Simulation summary

With DFT (r2SCAN), we obtain for cubic CaYIrPd (#216) a colour CIELAB (L*) of 82, a colour CIELAB (a*) of -1, a colour CIELAB (b*) of 13 and a colour CIELAB (C*) of 13. Calculations on monoclinic Ba$_4$Ag$_5$Au$_2$ (#10) with DFT (r2SCAN) yield a colour CIELAB (L*) of 77, a colour CIELAB (a*) of -1, a colour CIELAB (b*) of 6 and a colour CIELAB (C*) of 6. With DFT (r2SCAN), we obtain for hexagonal CaCu$_2$In$_3$ (#191) a colour CIELAB (L*) of 83, a colour CIELAB (a*) of 1, a colour CIELAB (b*) of 0.00 and a colour CIELAB (C*) of 1. Calculations on tetragonal Y$_2$Ir$_4$AlGe$_3$ (#115) with DFT (r2SCAN) yield a colour CIELAB (L*) of 75, a colour CIELAB (a*) of 0.00, a colour CIELAB (b*) of 1 and a colour CIELAB (C*) of 1. With DFT (r2SCAN), we obtain for Y2HfPt3Si4 (P-4m2) a colour CIELAB (L*) of 76, a colour CIELAB (a*) of 0.00, a colour CIELAB (b*) of 5 and a colour CIELAB (C*) of 5. With DFT (r2SCAN), we obtain for Sc4SiSe3 (I4/mmm) a colour CIELAB (L*) of 65, a colour CIELAB (a*) of -1, a colour CIELAB (b*) of 0.00 and a colour CIELAB (C*) of 1. Calculations on tetragonal Fe$_3$CuAl$_4$ (#123) with DFT (r2SCAN) yield a colour CIELAB (L*) of 77, a colour CIELAB (a*) of 0.00, a colour CIELAB (b*) of 6 and a colour CIELAB (C*) of 6. With DFT (r2SCAN), we obtain for B20 RhSn a colour CIELAB (L*) of 78, a colour CIELAB (a*) of -4, a colour CIELAB (b*) of 7 and a colour CIELAB (C*) of 8. With DFT (r2SCAN), we obtain for tetragonal Dy$_2$Ti$_3$Si$_4$ (#92) a colour CIELAB (L*) of 74, a colour CIELAB (a*) of -1, a colour CIELAB (b*) of 3 and a colour CIELAB (C*) of 3. With DFT (r2SCAN), we obtain for monoclinic La$_4$Cu$_2$Sn$_5$ (#12) a colour CIELAB (L*) of 78, a colour CIELAB (a*) of 0.00, a colour CIELAB (b*) of 4 and a colour CIELAB (C*) of 4. Calculations on MnRh3Ga4 (P4/mmm) with DFT (r2SCAN) yield a colour CIELAB (L*) of 75, a colour CIELAB (a*) of 2, a colour CIELAB (b*) of 0.00 and a colour CIELAB (C*) of 2. Calculations on tetragonal Ca$_5$Mg$_4$In (#123) with DFT (r2SCAN) yield a colour CIELAB (L*) of 82, a colour CIELAB (a*) of 1, a colour CIELAB (b*) of 2 and a colour CIELAB (C*) of 2. With DFT (r2SCAN), we obtain for cubic MoNi$_4$Rh (#216) a colour CIELAB (L*) of 88, a colour CIELAB (a*) of 0.00, a colour CIELAB (b*) of 7 and a colour CIELAB (C*) of 7. With DFT (r2SCAN), we obtain for YSc2MgIn4 (R-3m) a colour CIELAB (L*) of 80, a colour CIELAB (a*) of 1, a colour CIELAB (b*) of 0.00 and a colour CIELAB (C*) of 1. Calculations on tetragonal LaAgIn$_3$ (#107) with DFT (r2SCAN) yield a colour CIELAB (L*) of 81, a colour CIELAB (a*) of 2, a colour CIELAB (b*) of -1 and a colour CIELAB (C*) of 2. Calculations on tetragonal SrLa$_2$Sn$_2$ (#127) with DFT (r2SCAN) yield a colour CIELAB (L*) of 76, a colour CIELAB (a*) of 1, a colour CIELAB (b*) of -1 and a colour CIELAB (C*) of 2. With DFT (r2SCAN), we obtain for NbPt5Al (P4/mmm) a colour CIELAB (L*) of 81, a colour CIELAB (a*) of 0.00, a colour CIELAB (b*) of -5 and a colour CIELAB (C*) of 5. With DFT (r2SCAN), we obtain for trigonal ScZr$_2$Ir$_3$ (#164) a colour CIELAB (L*) of 66, a colour CIELAB (a*) of 9, a colour CIELAB (b*) of 0.00 and a colour CIELAB (C*) of 9. With DFT (r2SCAN), we obtain for monoclinic TaNiB (#11) a colour CIELAB (L*) of 78, a colour CIELAB (a*) of 0.00, a colour CIELAB (b*) of 2 and a colour CIELAB (C*) of 2. With DFT (r2SCAN), we obtain for Al4IrRuNi2 (R-3m, rhombohedral) a colour CIELAB (L*) of 75, a colour CIELAB (a*) of 0.00, a colour CIELAB (b*) of 8 and a colour CIELAB (C*) of 8. With DFT (r2SCAN), we obtain for TaNbMoMn (F-43m) a colour CIELAB (L*) of 80, a colour CIELAB (a*) of -1, a colour CIELAB (b*) of -3 and a colour CIELAB (C*) of 4. Calculations on Y5Ir4Sn (P4/mmm) with DFT (r2SCAN) yield a colour CIELAB (L*) of 76, a colour CIELAB (a*) of 4, a colour CIELAB (b*) of 11 and a colour CIELAB (C*) of 11. With DFT (r2SCAN), we obtain for orthorhombic Nb$_6$Mo$_5$Ir (#71) a colour CIELAB (L*) of 82, a colour CIELAB (a*) of 2, a colour CIELAB (b*) of 5 and a colour CIELAB (C*) of 5. With DFT (r2SCAN), we obtain for ScRhIn (P-62m) a colour CIELAB (L*) of 75, a colour CIELAB (a*) of 2, a colour CIELAB (b*) of -4 and a colour CIELAB (C*) of 4. With DFT (r2SCAN), we obtain for DyMg3 (Fm-3m) a colour CIELAB (L*) of 82, a colour CIELAB (a*) of -6, a colour CIELAB (b*) of 7 and a colour CIELAB (C*) of 10. Calculations on PtAu2Sn2Bi2 (C2/m) with DFT (r2SCAN) yield a colour CIELAB (L*) of 89, a colour CIELAB (a*) of 2, a colour CIELAB (b*) of 1 and a colour CIELAB (C*) of 2. With r2SCAN+rVV10, we obtain for orthorhombic Y$_3$Bi$_2$Te (#71) a colour CIELAB (L*) of 67, a colour CIELAB (a*) of -1, a colour CIELAB (b*) of -2 and a colour CIELAB (C*) of 2. With DFT (r2SCAN), we obtain for monoclinic YSc$_5$Se$_6$ (#12) a colour CIELAB (L*) of 71, a colour CIELAB (a*) of 10, a colour CIELAB (b*) of 58 and a colour CIELAB (C*) of 59. Calculations on hexagonal Ti$_5$Ga$_4$ (#193) with DFT (r2SCAN) yield a colour CIELAB (L*) of 75, a colour CIELAB (a*) of 2, a colour CIELAB (b*) of 1 and a colour CIELAB (C*) of 2. Calculations on tetragonal Mg$_2$Pd$_2$Pt$_4$P (#139) with DFT (r2SCAN) yield a colour CIELAB (L*) of 79, a colour CIELAB (a*) of 4, a colour CIELAB (b*) of 4 and a colour CIELAB (C*) of 5. Calculations on Zr2TaRh3 (Immm) with DFT (r2SCAN) yield a colour CIELAB (L*) of 77, a colour CIELAB (a*) of 0.00, a colour CIELAB (b*) of 2 and a colour CIELAB (C*) of 2. With DFT (r2SCAN), we obtain for orthorhombic Sr$_3$Au$_3$Ge$_2$ (#63) a colour CIELAB (L*) of 78, a colour CIELAB (a*) of -4, a colour CIELAB (b*) of 9 and a colour CIELAB (C*) of 9.